Calculated properties

PBEsol on rescaled r²SCAN geometries gives cleavage on the (101) plane of RuO2 (P42/mnm) (rutile-type structure, cut between atomic planes 0.99 Å apart, with O outermost on both sides) (remark: not checked against measurements; alternating moments, which are left out, would lower it) a rigid W$_{sep}$ (both faces together, unrelaxed) of 3.76 J/m² and an ideal cleavage strength (rigid separation, estimated at the opening where the r2SCAN stress peaks) of 39.5 GPa.
ωB97M-V/C-PCM//B3LYP-D4 with no outer waters and a literature proton hydration energy predicts that the acid dissociation [Ca(C$_{2}$H$_{7}$O$_{7}$P$_{2}$)(H$_{2}$O)$_{5}$]⁺ ⇌ [Ca(C$_{2}$H$_{6}$O$_{7}$P$_{2}$)(H$_{2}$O)$_{5}$] + H⁺ in water (ligand, in any protonation state: 1-hydroxyethane-1,1-diphosphonate) (remark: the same calculation in ωB97M-V/SMD missed its lab check) has a pK_a at 25 °C of -0.2.
ωB97X-D3(BJ) gives the vapor-phase ligand metathesis of ReCl$_{5}$ with SiH$_{2}$Cl$_{2}$ giving ReHCl$_{4}$ and SiHCl$_{3}$ a ΔS‡(298 K, 1 bar) from separated reactants on the triplet surface of -171.7 J/(mol K) and a ΔZPE‡ relative to separated reactants (triplet path) of 3.0 kJ/mol.
optB88-vdW//rev-vdW-DF2 predicts that the reaction HfCp(NH)Cl3* → HfCp(NH)Cl2* + Cl* on Hf/N-terminated HfN(100) (remark: the same calculation in rev-vdW-DF2 missed its lab check; the saddle has no imaginary mode on a rigid slab) has an activation energy from the adsorbed reactant of 0.59 eV.
r2SCAN meta-GGA gives a pair made of a Mg-for-Al substitution and a Hf-for-Al substitution in w-AlN (q = 0) a net atomic charge from Bader analysis for one N atom 1.3 Å from the center of the defect of -2.11 e, a net atomic charge from Bader analysis for one N atom 2.0 Å from the center of the defect of -2.36 e, a N Bader charge (mean of 2 atoms, 2.6 Å from defect centre) of -2.20 e, an Al Bader charge (mean of 2 atoms, 2.7 Å from defect centre) of 2.40 e, a N Bader charge (mean of 2 atoms, 3.1 Å from defect centre) of -2.37 e and a net atomic charge from Bader analysis for one N atom 3.4 Å from the center of the defect of -2.20 e.
r²SCAN-D4/SMD//B3LYP-D4 predicts that the cleavage of the Si-N bond in Si(OH)$_{3}$-NHSiH$_{3}$ (a Si3N4 model cluster) by aqueous F⁻ (extra explicit waters: 6, etchant: 1 M, mechanism: associative) (remark: this method missed its lab check) has a free energy of the product complex with respect to the isolated reactants at 25 °C of -23.2 kJ/mol.
PW6B95-D3(BJ)//ωB97X-D3(BJ) gives the vapor-phase ligand metathesis of HfF$_{4}$ with BBr$_{3}$ giving HfBrF$_{3}$ and BBr$_{2}$F (remark: not checked against measurements) an enthalpy change from reactants to products at 298 K of -47.8 kJ/mol.
ωB97M-V/SMD//B3LYP-D4 predicts that the wet-etch step cleaving the Si-H bond of Si(GeH$_{3}$)$_{3}$-H (SiGe cluster model) with OH⁻ and N(CH$_{3}$)$_{4}$⁺ in water (3 extra explicit H2O, [preassociated etchant] = 1 M, associative mechanism) (remark: this method missed its lab check) has a gas-phase electronic energy component of the Gibbs free energy of activation at 25 °C of 33.1 kJ/mol, a continuum solvation term of the activation Gibbs energy ΔG‡ at 25 °C of -1.9 kJ/mol, a zero-point vibrational energy (ZPVE) contribution to the Gibbs energy of activation at 25 °C of -6.0 kJ/mol, a thermal enthalpy correction to ΔG‡ (excluding ZPE) at 25 °C of 2.0 kJ/mol and a −TΔS contribution to ΔG‡ at 25 °C of 54.1 kJ/mol.
r2SCAN meta-GGA gives an added Li atom in a-Ti$_{38}$B$_{25}$N$_{37}$ (largest interstitial voids as initial sites, relaxed, arithmetic mean over sites) (remark: this method missed its lab check; a learned potential made the glass; other atoms move most in some hops; single hops understate the barrier to diffusion) a minimum single-hop barrier of 1.23 eV and a saddle-point energy of the lowest-barrier hop relative to bulk Li of 0.41 eV.
r²SCAN+rVV10 gives lanthanum-doped Hf$_{0.5}$Zr$_{0.5}$O$_{2}$, antipolar orthorhombic phase (Pbca), 12.5% of cation sites doped, 3.12% of oxygen sites vacant as compensation (in-plane cell vectors of the polar phase's (111) plane scaled by +2% biaxial strain, own orientation of lowest energy, one special quasi-random Hf$_{14}$Zr$_{14}$La$_{4}$O$_{62}$ cell) an effective CN of O of 3.2 and an average bond length of O of 2.158 Å.
r²SCAN on r²SCAN+rVV10 geometries predicts that reacted MoF6 (split into F4Mo (on Al) and 2 × F (on Al)) on clean Al(111) (adsorbed at a surface density of 0.91 × 10¹⁴ per cm²) (remark: other products may be lower) has a Φ (with adsorbate) of 4.98 eV.
r²SCAN ΔSCF on r²SCAN+rVV10 geometries predicts that a C atom (bonded to O and 2 C, and to O of the surface) of intact adsorbed acetylacetone (enol) on hydroxylated w-ZnO(0001) with a bridging OH coverage of 5.6 nm⁻² (adsorbed at a surface density of 0.92 × 10¹⁴ per cm²) (remark: not checked against measurements; the slab has an unscreened polarization field; at best metastable, as a reacted form is lower; a bond of the surface opens) has a C 1s binding energy shift vs. gas-phase acetylacetone (reference C bonded to O and 2 C, bond lengths to non-H atoms 1.31, 1.38 and 1.49 Å) of -1.84 eV, an initial-state part of the C 1s shift (relative to C bonded to O and 2 C in gaseous Hacac, 1.31, 1.38 and 1.49 Å from its heavy neighbours) of -0.65 eV and a final-state (screening) part of the C 1s shift (relative to C bonded to O and 2 C in gaseous Hacac, 1.31, 1.38 and 1.49 Å from its heavy neighbours) of -1.19 eV.
transition-state theory with Eckart tunneling on r²SCAN-D4//ωB97X-D3(BJ) predicts that the homogeneous gas-phase protolytic reaction between Ta(NH$_{2}$)$_{2}$I$_{3}$ and NH$_{3}$ producing Ta(NH$_{2}$)$_{3}$I$_{2}$ and HI (remark: the same calculation in ωB97M-V missed its lab check on rates) has a log₁₀[k$_{∞}$(100 °C)/(cm³ molec⁻¹ s⁻¹)] of -15.7, a log₁₀[k$_{∞}$(200 °C)/(cm³ molec⁻¹ s⁻¹)] of -15.1, a log₁₀[k$_{∞}$(300 °C)/(cm³ molec⁻¹ s⁻¹)] of -14.8 and a log₁₀[k$_{∞}$(400 °C)/(cm³ molec⁻¹ s⁻¹)] of -14.6.
optB88-vdW//rev-vdW-DF2 predicts that surface reaction Ni(CH$_{3}$N(CH$_{3}$)CH$_{2}$CHN(CH$_{3}$)CH$_{3}$)Cl$_{2}$* = NiCl$_{2}$* + CH$_{3}$N(CH$_{3}$)CH$_{2}$CHN(CH$_{3}$)CH$_{3}$* at Ni(111) (remark: this method puts whole depositions too far uphill) has a ΔE$_{r}$ (each adsorbed species calculated separately) of 0.08 eV.
PBEsol ΔSCF on r²SCAN+rVV10 geometries predicts that an N atom (in C6H18N3Zr; bonded to 2 C and Zr) of the adsorbed product of the step Zr(NMe2)4 → Zr(NMe2)3* + NMe2* on clean monoclinic HfO$_{2}$($\bar{1}$11) slab (adsorbed at a surface density of 0.76 × 10¹⁴ per cm²) (remark: not checked against measurements; the product may have lower forms) has a N 1s XPS chemical shift referenced to nitrogen bonded to 2 C and Zr in gaseous tetrakis(dimethylamido)zirconium(IV) of 0.22 eV.
ωB97X-D3(BJ) gives gaseous RuH(PH2)(chd)(CO)2 (chd: 1,3-cyclohexadiene) (remark: a species has a lower, rearranged form) a permanent dipole moment of 3.30 D.
rev-vdW-DF2 gives the cyclic adsorbate cyclo[CH$_{2}$CH$_{2}$CH$_{2}$CH$_{2}$CH$_{2}$CH] on a Rh(100) slab a shortest adsorbate-to-substrate C–Rh bond distance of 2.10 Å and a longest carbon-carbon bond length in the adsorbate of 1.53 Å.
binary-encounter-Bethe (BEB) theory on G0W0 levels//ωB97X-D3(BJ) predicts that gaseous Ir(Me-amd)(CO)2 (name: dicarbonyl(N,N'-dimethylacetamidinato)iridium) (remark: not checked against measurements) has a total ionization cross section at an incident electron energy of 8 eV of 0.0768 Å², a total ionization cross section at an incident electron energy of 10 eV of 1.06 Å², a total ionization cross section at an incident electron energy of 12 eV of 2.55 Å², a total ionization cross section at an incident electron energy of 15 eV of 5.11 Å², a total ionization cross section at an incident electron energy of 20 eV of 11.0 Å² and a total ionization cross section at an incident electron energy of 30 eV of 19.7 Å².
r²SCAN+rVV10 gives the reaction CH3* + H* → CH4(g) (recombinative desorption) at two bonded surface atoms (Ga-CH3 and As-H) on otherwise clean GaAs(110), strained by −3.0% in its plane (1.27 nm² cell) a Bader atomic charge Q(As) of the reacting atom in the transition-state structure of -0.56 e, a Bader atomic charge Q(Ga) of the reacting atom in the transition-state structure of 0.87 e, a Bader atomic charge Q(H) of the reacting atom in the transition-state structure of 0.00 e and a Bader atomic charge Q(C) of the reacting atom in the transition-state structure of -0.40 e.
r2SCAN meta-GGA predicts that an N dangling bond (backed by two Si) with added H near the interface of Si$_{3}$N$_{4}$ on the polar faces of Al$_{0.25}$Ga$_{0.75}$N (Al$_{0.25}$Ga$_{0.75}$N(000$\bar{1}$)/a-Si$_{3}$N$_{4}$, N face, interface 2, distance 3.4 Å into a-Si$_{3}$N$_{4}$) (remark: one site in one model; this method missed its lab check) has a N-H bond length, charge state 0 of 1.028 Å, a harmonic wavenumber of the N-H stretching vibration for charge state 0 of 3165 cm⁻¹, an anharmonically corrected N-H stretching frequency, q = 0 of 2905 cm⁻¹, a harmonic N–D stretching frequency, charge state 0 of 2313 cm⁻¹ and an anharmonically corrected N-D stretch wavenumber for charge state 0 of 2175 cm⁻¹.
ωB97M-V//r²SCAN+rVV10 predicts that a neutral Sn atom on C's site in H-terminated diamond(001)-(2×1) (surface cell area 1.01 nm²) (remark: r2SCAN+rVV10 missed its lab check; includes a rearrangement of the surface) has a segregation energy from the ninth to the sixth atomic layer, negative if favourable of -0.10 eV.
r2SCAN meta-GGA gives a pair made of a N-site vacancy and a Be-for-B substitution in h-BN (at the measured lattice, charge +2, atom: B with 2 N at 1.33 to 1.34 Å, 1.9 Å from the defect) a ground-state partial charge on boron from Bader analysis of 2.14 e and a shift in the QTAIM atomic charge of B from its value in the defect-free crystal of -0.08 e.
PBEsol on r²SCAN geometries predicts that vacancy-mediated Cr diffusion in Mo$_{3}$Al (Pm$\bar{3}$n, no. 223) (replacing molybdenum, with a molybdenum-site vacancy as its partner) (remark: not checked against measurements; an upper bound; activation energies built on it missed their lab check) has a 3D migration barrier of 3.16 eV and a highest transition-state energy among the impurity hops, referenced to the ground-state impurity–vacancy complex of 3.07 eV.
binary-encounter-Bethe (BEB) theory on G0W0 levels//ωB97X-D3(BJ) predicts that gaseous GeF4(NH3) (name: amminetetrafluorogermanium) (remark: this method missed its lab check) has a peak value of the total electron ionisation cross-section Q$_{ion}$ of 10.2 Å².
r2SCAN meta-GGA predicts that an O atom (bonded to 4 In; 3.09 Å from the defect) at an O vacancy (charge 0; the missing O was bonded to 3 In and 1 Zn; nearest metals In at 1.7 Å, Zn at 1.9 Å, In at 2.5 Å, In at 2.6 Å and In at 3.2 Å) in amorphous In-Ga-Zn-O (In:Ga:Zn = 2:1:3) (remark: such values missed their lab check; a learned potential made the glass; includes a lasting rearrangement of the glass) has a C_Q (e²qQ/h) of ¹⁷O of -1.41 MHz and an EFG asymmetry parameter η of 0.80.
r²SCAN ΔSCF on r²SCAN+rVV10 geometries predicts that a surface Ti atom (bonded to 5 O, and to Cl of the adsorbate; 0.8 Å below the adsorbate-free surface's top heavy atom; one of 2 alike) beside intact adsorbed SiH2Cl2 on bare anatase TiO2(101) (coverage 0.86 per nm²) (remark: its lab check passed, but had no case like this; at best metastable, as a reacted form is lower; less sure for a transition metal in a compound) has a XPS chemical shift of Ti 2p3/2 from the substrate component of -0.11 eV, an initial-state component of the Ti 2p3/2 binding energy shift with respect to the substrate line of -0.33 eV and a ΔBE_final(Ti 2p3/2) vs. substrate peak of 0.22 eV.
PBEsol (partly with r²SCAN force constants) + T-matrix and Boltzmann transport gives a Sr-for-Ga substitution in ZnInGaO$_{4}$ (R3m, no. 160) (modeled as ordered, q = -1 defects at 1E20/cm³, no phonon scattering by electrons or holes) (remark: the same calculation in r2SCAN missed its lab check on dopants that give free carriers; the real, disordered material conducts heat much less well) an average defect scattering rate of 0.5 THz phonons from mass contrast alone of 0.00043 ns⁻¹, an average defect scattering rate of 1 THz phonons from mass contrast alone of 0.0071 ns⁻¹, an average defect scattering rate of 1.5 THz phonons from mass contrast alone of 0.042 ns⁻¹, an average defect scattering rate of 2 THz phonons from mass contrast alone of 0.11 ns⁻¹, an average defect scattering rate of 3 THz phonons from mass contrast alone of 0.29 ns⁻¹ and an average defect scattering rate of 4 THz phonons from mass contrast alone of 3.1 ns⁻¹.
TASK on r²SCAN+rVV10 geometries gives a short-circuited RuAl(110)/Hf$_{0.5}$Zr$_{0.5}$O$_{2}$(001)/RuAl(110) capacitor with a ferroelectric Pca2_1 film (8 cation planes thick, ordered alloy, CsCl-type RuAl strained to fit the film, abrupt single-domain model, polarization counted from cubic fluorite, with 1/2 H added for each outermost cation at its top interface) (remark: not checked against measurements) an average electron barrier of the two contacts, poled up minus poled down of 0.19 eV.
CCSD(T)//ωB97X-D3(BJ) predicts that the gas-phase ion-pair formation e⁻ + AlH(NMe2) → AlH⁻ + NMe2⁺ (rearranged) + e⁻ (remark: not checked against measurements) has a thermodynamic threshold energy at 0 K of 8.04 eV.
r²SCAN molecular dynamics gives one impact of a neutral 25 eV Ar atom on Si(100)-(2×1) with one OH–H pair on every dimer, OH all on the same side of the row (incidence along the normal, b = 0.97 Å to H at height 2.0 Å above the top and b = 0.73 Å to O at height 1.5 Å above the top, aimed 0.1 Å from the highest Si atom, slab at 0 K) (remark: the total energy wasn't well conserved; one trajectory, not a mean) a kinetic energy of the remaining atoms at the end of the simulation (403 fs) of 5.50 eV, an end-of-run PE gain (after 403 fs) of 11.34 eV and an energy lost to the surrounding solid (modeled as damping) by the end of the simulation at 403 fs of 7.94 eV.
DD-r²SCAN + one-dimensional multiphonon theory with HSE06 coupling predicts that a pair made of a Ga-site vacancy and a N-for-O substitution in monoclinic Ga$_{2}$O$_{3}$ (CN(Ga site) = 4 O at 1.84 Å on average, CN(O site) = 3 Ga at 1.87 Å on average, total moment 0 μ_B in the +2 charge state and 1 μ_B in the +1 charge state) (remark: one charge is never the lowest (negative U); the same atoms are lower as another defect; it has rearranged away from the named sites; the host also self-traps holes; the repulsion is overstated; depends on where the coupling is taken; such values missed their lab check badly, and real capture can be far faster) has a direct multiphonon hole capture cross-section at 300 K, charge state +1 of 4.8e-24 cm².
ωB97X-D3(BJ) gives the entrance-channel complex of the gas-phase Sc(OH)$_{2}$Cl + H$_{2}$O → Sc(OH)$_{3}$ + HCl protolysis (in the singlet electronic state) a hydrogen–chlorine distance for the bond that the reaction forms of 2.72 Å and a Mayer bond order of the H–Cl bond formed in the reaction of 0.03.